According to r2SCAN, rhombohedral BiAu3O6 (R3m, #160) has a mean atomic volume of 16.4 Å3/atom.
At the r2SCAN+rVV10 level, rhombohedral TiSi6(BH4)4F24 (R3, #146) shows a mean atomic volume of 12.8 Å3/atom.
According to PBEsol, hexagonal Hf2TaWC4 (P6_3/mmc, #194) has a mean atomic volume of 11.3 Å3/atom.
At the r2SCAN level, hexagonal CsLaV2O7 (P6_3/mmc, #194) shows a mean atomic volume of 22.1 Å3/atom.
According to r2SCAN, MgTiCu (P4/nmm) has a mean atomic volume of 16.3 Å3/atom.
At the HSE06 level, Sc6MoO12 (R-3) shows a mean atomic volume of 11.2 Å3/atom.
At the r2SCAN level, HfMo7 (C2/m) shows a mean atomic volume of 16.1 Å3/atom.
According to PBEsol, tetragonal TaW2Ge (P4/nmm, #129) has a mean atomic volume of 15.9 Å3/atom.
According to r2SCAN, rhombohedral Ca2Co17 (R-3m, #166) has a mean atomic volume of 12.7 Å3/atom.
At the r2SCAN level, orthorhombic NbSiP (Pnma, #62) shows a mean atomic volume of 15.1 Å3/atom.
According to r2SCAN, tetragonal ordered Cd0.5Zn0.5SiP2 (I-4, #82) has a mean atomic volume of 20.1 Å3/atom.
At the r2SCAN level, cubic Sm4Ru7Ge6 (Im-3m, #229) shows a mean atomic volume of 17.5 Å3/atom.
At the r2SCAN+rVV10 level, cubic Li6MgTe4 (Fd-3m, #227) shows a mean atomic volume of 25.4 Å3/atom.
According to r2SCAN, hexagonal B5O3N3 (P-62m, #189) has a mean atomic volume of 9.6 Å3/atom.
According to r2SCAN, monoclinic Ca2MgAgCd2As4 (C2/m, #12) has a mean atomic volume of 23.5 Å3/atom.
At the r2SCAN level, triclinic Al7IrW12O48 (P1, #1) shows a mean atomic volume of 15.6 Å3/atom.
According to r2SCAN, La3Co (Pnma) has a mean atomic volume of 29.9 Å3/atom.
According to vdW-DF-cx, triclinic CsSi3BP4 (P1, #1) has a mean atomic volume of 23.0 Å3/atom.
According to HSE06, TiSnO4 (Cmmm) has a mean atomic volume of 11.2 Å3/atom.
According to r2SCAN, cubic cerium monocarbide (Fm-3m, #225) has a mean atomic volume of 17.5 Å3/atom.
According to r2SCAN+rVV10, tetragonal RbMg2AsI2 (P-4m2, #115) has a mean atomic volume of 34.5 Å3/atom.
According to r2SCAN+rVV10, trigonal Bi2Se (P-3m1, #164) has a mean atomic volume of 32.0 Å3/atom.
According to PBEsol, tetragonal Li2CoNiAl4 (P4/mmm, #123) has a mean atomic volume of 12.9 Å3/atom.
According to r2SCAN+U, LiCa3Fe12Ti16O48 (Cm) has a mean atomic volume of 10.4 Å3/atom.